Simulation summary

Ga3AsO6 in R3m by HSE06 -> calculated minimum direct energy gap 5.11 eV, calculated fundamental gap including spin–orbit effects 4.71 eV
ordered Mg0.8Zn0.2O in C2/m by r2SCAN -> magnetic moment 0.00 μB/atom
LaCo4B in P6/mmm, compare: mixture by LDA -> volume V calculated within the local density approximation (LDA) 12.01 A^3/atom, LDA-calculated formation enthalpy ΔH_f at 0 K -0.244 eV atom⁻¹, largest atomic magnetic moment in the local density approximation 1.37 μB
chalcopyrite cadmium silicon arsenide in I-42d, hydrogen interstitial (H_i) by r2SCAN+rVV10, against HSE06's band edges -> position of the defect's donor level below E_CBM 0.69 eV, defect acceptor level above the valence band edge 0.82 eV, deepest defect energy level (above the VBM or below the CBM, whichever is closer) 0.69 eV, formation energy of interstitial H⁺ with the Fermi level at the valence band maximum 0.99 eV
Pt12Ge5 in I4/m, (100) surface by r2SCAN (remark: perhaps lowered by a distortion) -> surface energy γ 1.24 J/m^2
Ba2SrO3 in Immm by HSE06 -> calculated electronic band gap 3.54 eV
Mn4AlB4 in Immm, (141) surface by r2SCAN -> surface energy γ 2.32 J/m^2
BeZnGaAlSbAsTe2 in R3m by r2SCAN+rVV10 -> shear modulus G 35 GPa, Young's modulus 88 GPa
Rb2Ba2Te3 in P213 by r2SCAN+rVV10 -> magnetic moment 0.00 μB/atom
Gd2HfO5 in Pnma by r2SCAN -> mass density 8.09 g/cm^3, energy relative to the most stable decomposition products 49 meV atom⁻¹, cohesive energy of the solid 7.31 eV atom⁻¹
half-Heusler LiMgSb, (111) surface by r2SCAN+rVV10 (remark: perhaps lowered by a distortion) -> surface energy γ 0.12 J/m^2
CuPt-type In0.5Ga0.5As by r2SCAN -> mass density 5.42 g/cm^3, energy relative to the most stable decomposition products 34 meV atom⁻¹, cohesive energy of the solid 3.13 eV atom⁻¹